According to r2SCAN, the TaSi(0001) surface (P63/mmc) (19.7 Å thick) has a workfunction of 4.65 eV.